First-principles data

BaIn2BiSb in P-3m1, trigonal by r2SCAN+rVV10 => shear modulus 21 GPa, Young's modulus 53 GPa
V3CrGe4 in R3, rhombohedral by DFT-r2SCAN => shear modulus 83 GPa, Young's modulus 204 GPa
Mn2TlAs2 in I4/mmm by DFT-r2SCAN => shear modulus 19 GPa, Young's modulus 49 GPa
γ-lithium iron(III) oxide by r2SCAN+U => shear modulus 90 GPa, Young's modulus 223 GPa
CdTlAs in R-3m, rhombohedral by DFT-r2SCAN => shear modulus 14 GPa, Young's modulus 35 GPa
chalcopyrite CuAlSe2 in I-42d by DFT-r2SCAN => shear modulus 32 GPa, Young's modulus 83 GPa
Mn3Co4Ga in I4/mmm, tetragonal by DFT-r2SCAN => shear modulus 115 GPa, Young's modulus 290 GPa
La2MnRh4B4 in Fmmm, orthorhombic by DFT-r2SCAN => shear modulus 85 GPa, Young's modulus 215 GPa